Simulation summary

a single Al adatom at an A step (with a square microfacet) of Ag(111) | transition-state theory on RPBE with r2SCAN+rVV10's prefactor (remark: the same calculation in r2SCAN+rVV10 missed its lab check on barriers; the adatom is metastable, as it's lower once it enters or rearranges the surface; the prefactor is assumed, and may be tenfold off; only a scale, as the barrier is under 3 kT) | step-edge exchange rate per path for adatom descent at 25 °C: 2.7e+12 s⁻¹ | step-edge exchange rate per path for adatom descent at 100 °C: 2.7e+12 s⁻¹ | step-edge exchange rate per path for adatom descent at 250 °C: 2.7e+12 s⁻¹ | step-edge exchange rate per path for adatom descent at 400 °C: 2.7e+12 s⁻¹
zb-AlN with 2.08% As on the anion sublattice, variable-cell relaxation to zero stress, Al48N47As supercell | PBEsol (remark: not checked against measurements) | lattice parameter a: 4.402 Å
surface-hydroxylated m-ZrO2(001) (7.5 OH_br/nm²), Cl atom (in AlCl2; bonded to Al, and to Zr of the surface; accepting an H bond from O) of the adsorbed product of the step O-H* + AlCl3 → O-AlCl2* + HCl, adsorbed at an areal density of 0.93/nm² | r2SCAN+rVV10 (remark: the product may have lower forms) | chlorine–aluminum bond length: 2.31 Å | bond length between adsorbate Cl and surface Zr: 2.73 Å | accepted H-bond length (H···acceptor, O donor): 2.42 Å | perpendicular height above the outermost heavy atom of the adsorbate-free substrate: 1.2 Å
zincblende gallium phosphide, gallium-site vacancy adjacent to tellurium on the phosphorus site, charge -1, spin 1/2, about Cs symmetry, nucleus: Ga with 4 P at 2.33 to 2.39 Å, 5.88 Å from the atom with the most spin, mean of 2 alike | HSE06 (remark: the isotropic part lacks core polarization) | smallest-magnitude principal value of the ⁶⁹Ga hyperfine tensor: 16.1 MHz | gallium-69 hyperfine parameter along the principal axis of second-strongest coupling: 16.4 MHz | largest-magnitude principal value of the ⁶⁹Ga hyperfine tensor: 26.3 MHz
amorphous mixed oxide of indium, gallium and zinc in the atomic proportions 2:1:1, In atom (neighbours O at 2.16, 2.18, 2.22, 2.24 and 2.37 Å; H at 1.77 Å; nearest metal Ga at 2.89 Å; 1.77 Å from the defect) at interstitial H (charge -1; as H on metal; nearest metals In at 1.8 Å, In at 2.7 Å, Zn at 2.8 Å, Zn at 2.9 Å and Zn at 3.5 Å) | LAK on r2SCAN geometries (remark: such values missed their lab check, which had only other elements; a learned potential made the glass; usually not the lowest form at this charge) | quadrupole coupling constant C_Q of ¹¹⁵In: -209 MHz | quadrupole asymmetry parameter η: 0.47
h-boron nitride, boron antisite on the nitrogen site adjacent to aluminum on the boron site, at the measured lattice, charge -1, spin 1/2, about Cs symmetry, nucleus: N with 3 B at 1.42 to 1.53 Å, 2.62 Å from the atom with the most spin, mean of 2 alike | r2SCAN on HSE06 geometries (remark: in a test radical the isotropic part was over 25% off the all-electron value) | a_iso(¹⁴N): 7.12 MHz | ¹⁴N anisotropic hyperfine constant b (A∥ = a + 2b): 1.44 MHz
N on Si's site with added H near the interface of SiO2 on Si0.75Ge0.25(001) strained to Si, 2.4 Å deep in Si0.75Ge0.25, measured from interface 1 | TASK (remark: one site in one model; includes a wider rearrangement of the stack; the same calculation in HSE06 missed its lab check) | Fermi level position above the Si0.75Ge0.25 VBM where the stable charge state changes between 0 and -1: 0.53 eV
wurtzite aluminum nitride (P6_3mc, no. 186), iridium on the aluminum site, charge 0, spin 1, about C3v symmetry, nucleus: N with 3 Al at 1.85 to 1.88 Å and 1 Ir at 2.07 Å, 2.07 Å from the atom with the most spin, mean of 3 alike | r2SCAN on HSE06 geometries (remark: in a test radical the isotropic part was over 25% off the all-electron value) | a_iso(¹⁴N): 8.96 MHz | ¹⁴N anisotropic hyperfine constant b (A∥ = a + 2b): -2.35 MHz